DFT results

According to r²SCAN, a thin (100)-oriented layer of SrCdGeTe4 (film thickness ~13 Å, plane indexed on the ordered lattice, Se replacing the outermost Te atoms) has an ionization energy of 5.6 eV.